- BeZnSnPbBi4 (I-4): PBEsol average volume per atom 32.7 A^3/atom
- palladium (Pd), biaxial ε_∥ = -0.75%, (111) plane: HISS calculated band gap E_g 0.00 eV [experimental value: unstrained Pd (Fm-3m): band gap = 0 eV (a metal, no gap)]
- trigonal HfSnS2Te2 (P3m1, no. 156): rVV10 lowest zone-center optical phonon frequency (negative if imaginary) 16.02 cm-1
- orthorhombic Ni2CuAl3 (Cmmm, no. 65): PBEsol+DMFT maximum dynamically screened moment of a d shell in the paramagnetic state 0.023 Bohr magnetons, largest instantaneous d-shell magnetic moment 0.922 Bohr magnetons, quasiparticle mass enhancement 1.101
- Na2Bi2O2SSe (P4mm), +0.75% uniaxial strain along [001]: PBEsol (remark: without LO-TO splitting) highest Γ-point phonon frequency 436 cm-1
- trigonal RbPbIrH6 (P3m1, no. 156): PBEsol ΔH_f -0.18 eV/atom
- tetragonal BaInAu2Zn (I-4m2, no. 119): MACE-MPA-0 (machine-learned potential) (remark: without LO-TO splitting) highest Γ-point phonon frequency 121 cm-1
- rhombohedral LaYO2 (R-3m, no. 166): MACE-MPA-0 (machine-learned potential) (remark: without LO-TO splitting) highest Γ-point phonon frequency 554 cm-1